We ran r2SCAN on Fe on W's site at the top of the slip by 1/2[1-11] on (110) in W (Im-3m, #229) and found that its iron Bader net charge at the nearest site to the fault plane is 0.06 e, its nearest-neighbor distance of Fe on the site nearest the fault plane is 2.709 Å, its net atomic charge of Fe from Bader analysis, far from the fault is 0.11 e, its nearest-neighbor distance of Fe far from the fault is 2.73 Å and its relaxation volume Ω_rel in the bulk-like region distant from the fault is -3.0 Å³.
We ran r2SCAN on vacancy-assisted Fe migration in NiAl (Pm-3m, #221) (replacing aluminum, with an aluminum-site vacancy as its partner) and found that its net atomic charge of Fe from Bader analysis, lowest-energy state is 0.40 e, its magnetic moment of the iron atom in the minimum-energy configuration is 3.03 μB, its relaxation volume in the lowest-energy state is -7.0 Å³, its d_min(Fe-Ni) in the lowest-energy configuration is 2.41 Å and its d_min(Fe-Al) in the lowest-energy configuration is 2.85 Å.
We ran r2SCAN on Fe on the Ti site (Fe_Ti) in TiN (Fm-3m, #225) and found that its partial charge on iron from Bader analysis is 1.24 e, its atomic magnetic moment of iron is 3.27 μB, its Ω_rel is -0.2 Å³ and its closest Fe-N contact is 2.15 Å.
We ran r²SCAN+rVV10 on 1H-WSe₂ monolayer, free-standing, with two side-by-side Se vacancies in the upper Se plane and one Fe atom (adsorption from the upper side, relaxed) and found that its atoms-in-molecules (AIM) charge on Fe is 0.29 e, its Hirshfeld atomic spin moment, Fe is 2.81 μB, its total magnetic moment is 2 μB, its shortest iron–tungsten distance is 2.43 Å and its shortest iron–selenium distance is 2.71 Å.
We ran r2SCAN on Fe migration by the vacancy mechanism in Ir (Fm-3m) (on Ir's site, paired with a vacancy of Ir) and found that its net atomic charge of Fe from Bader analysis, lowest-energy state is 0.86 e, its magnetic moment of the iron atom in the minimum-energy configuration is 3.15 μB, its relaxation volume in the lowest-energy state is -6.7 Å³ and its d_min(Fe-Ir) in the lowest-energy configuration is 2.70 Å.
When one Fe atom on free-standing monolayer 1H-MoSe2 with O in place of one Se of the upper face (where it lands from above) is calculated with r²SCAN+rVV10, the atoms-in-molecules (AIM) charge on Fe is 0.63 e, the Hirshfeld atomic spin moment, Fe is 3.58 μB, the total magnetic moment is 4 μB, the shortest iron–oxygen distance is 2.00 Å, the shortest iron–selenium distance is 2.44 Å and the shortest iron–molybdenum distance is 2.68 Å.
When Fe on In's site at the inversion domain boundary of the type IDB* on (10-10) in InN (P63mc) (charge 0) is calculated with r2SCAN, the iron Bader net charge at the nearest site to the fault plane is 1.53 e, the nearest-neighbor distance of Fe on the site nearest the fault plane is 1.994 Å, the net atomic charge of Fe from Bader analysis, far from the fault is 1.54 e, the nearest-neighbor distance of Fe far from the fault is 1.995 Å and the relaxation volume Ω_rel in the bulk-like region distant from the fault is -8.6 Å³.
We ran r²SCAN+rVV10 on lone iron adatom on suspended monolayer 1H-MoS₂ with one Mo vacancy and its entire first S coordination shell of six atoms also vacant (at the site where it adsorbs) and found that its atoms-in-molecules (AIM) charge on Fe is 0.28 e, its Hirshfeld atomic spin moment, Fe is 3.50 μB, its total magnetic moment is 2 μB and its shortest iron–molybdenum distance is 2.98 Å.